niggliite (PtSn) by DFT (PBE) => density of states N(E) averaged over approximately EF ± 0.2 eV 0.366 states/eV per atom, average Fermi velocity 9.695 10⁵ m/s
AlB2-type calcium disilicide in P6/mmm, No. 191 by revPBE => density of states N(E) averaged over approximately EF ± 0.2 eV 0.527 states/eV per atom
WCoPtNi in Pmmm by optB88-vdW => density of states N(E) averaged over approximately EF ± 0.2 eV 1.308 states/eV per atom
CsNbSe₃ in Pm-3m, No. 221 by r2SCAN meta-GGA => density of states N(E) averaged over approximately EF ± 0.2 eV 0.436 states/eV per atom
rock-salt cadmium telluride by DFT (PBEsol) => density of states N(E) averaged over approximately EF ± 0.2 eV 0.446 states/eV per atom, average Fermi velocity 5.669 10⁵ m/s, isotropic shear modulus μ (Hill approximation) 20.85 GPa, VRH Young's modulus 55.69 GPa, single-crystal elastic constant C11 100.4 GPa, single-crystal elastic constant C12 34.39 GPa [experimental value: CdTe (F-43m): shear modulus 14 GPa (polycrystal, 298 K); CdTe (cubic, F-43m): Young's modulus 36.52 GPa]
ScMoGa₂ in Pmm2, No. 25, (001)-plane biaxial strain: -1% by DFT (PBEsol) => density of states N(E) averaged over approximately EF ± 0.2 eV 0.729 states/eV per atom, average Fermi velocity 3.084 10⁵ m/s, energy difference ΔE with respect to the unstrained lattice 2.531 meV atom⁻¹, average in-plane stress (tensile positive) -2.214 GPa
MgAl in P2/m, No. 10 by DFT-LDA => density of states N(E) averaged over approximately EF ± 0.2 eV 0.453 states/eV per atom
MoGeSi in I4mm, No. 107, ε = +4.5% along [110], all other strain components zero by DFT (PBE) (remark: doubtful) => density of states N(E) averaged over approximately EF ± 0.2 eV 0.135 states/eV per atom
ordered Si₀.₅Sn₀.₅ in Fm-3m, No. 225 by DFT (PBE) => density of states N(E) averaged over approximately EF ± 0.2 eV 0.546 states/eV per atom, average Fermi velocity 12.74 10⁵ m/s, total energy with respect to the R-3m structure 108.3 meV atom⁻¹
Pd₃NiGe₄ in Pm, No. 6 by DFT (PBEsol) => density of states N(E) averaged over approximately EF ± 0.2 eV 0.283 states/eV per atom
HfZrN in Cmmm, No. 65, ε = +2% along [010], all other strain components zero by DFT (PBEsol) => density of states N(E) averaged over approximately EF ± 0.2 eV 0.469 states/eV per atom, energy difference ΔE with respect to the unstrained lattice 6.597 meV atom⁻¹, applied uniaxial stress (σ > 0 for tension) 6.671 GPa
CdSnHg₂Se₄ in Pmmm, No. 47, same cell size and shape as CdSnHg₂S₄ by DFT (PBEsol) => density of states N(E) averaged over approximately EF ± 0.2 eV 0.198 states/eV per atom
AgCu2Sn in F-43m by optB88-vdW => density of states N(E) averaged over approximately EF ± 0.2 eV 0.229 states/eV per atom, average Fermi velocity 11.32 10⁵ m/s
MoVP₂ in Imm2, No. 44 by SCAN => density of states N(E) averaged over approximately EF ± 0.2 eV 0.506 states/eV per atom, average Fermi velocity 3.844 10⁵ m/s
CsCl-type TaRu by DFT (PBEsol) => density of states N(E) averaged over approximately EF ± 0.2 eV 1.493 states/eV per atom, average Fermi velocity 3.483 10⁵ m/s
Nb₂MoN₃ in P-6m2, No. 187, P = 4 GPa by DFT (PBE) => density of states N(E) averaged over approximately EF ± 0.2 eV 0.364 states/eV per atom
PtNiCu₂ in R-3m, No. 166 by DFT (PBE) (remark: doubtful) => density of states N(E) averaged over approximately EF ± 0.2 eV 0.705 states/eV per atom
SiPb in I-4m2, No. 119 by DFT (PBEsol) => density of states N(E) averaged over approximately EF ± 0.2 eV 0.476 states/eV per atom, average Fermi velocity 12.13 10⁵ m/s
η-AuSn₄ in Ccce, No. 68, -2.25% (001) biaxial strain, out-of-plane dimension fixed by DFT (PBEsol) => density of states N(E) averaged over approximately EF ± 0.2 eV 0.417 states/eV per atom, average in-plane stress (tensile positive) -3.807 GPa
AgGaOTe in R3m, No. 160, P = 2 GPa by DFT-LDA => density of states N(E) averaged over approximately EF ± 0.2 eV 0.311 states/eV per atom
MnFeCo₃Ni₃ in P-4m2, No. 115, (001)-plane biaxial strain: -3% by r2SCAN+rVV10 => density of states N(E) averaged over approximately EF ± 0.2 eV 0.554 states/eV per atom, spin polarization near EF -43.38 %, maximum local spin moment 3.549 Bohr magnetons
Ir2GaPb in P-6m2 by DFT (PBEsol) (remark: doubtful) => density of states N(E) averaged over approximately EF ± 0.2 eV 0.399 states/eV per atom
gold dioxide in Cmcm, No. 63 by PBE+D3(BJ) => density of states N(E) averaged over approximately EF ± 0.2 eV 0.776 states/eV per atom, isotropic shear modulus μ (Hill approximation) 22.69 GPa, VRH Young's modulus 56.53 GPa, isotropic Poisson ratio (VRH) 0.245
TaWS₂Se₂, sheet by DFT (PBEsol) => density of states N(E) averaged over approximately EF ± 0.2 eV 0.561 states/eV per atom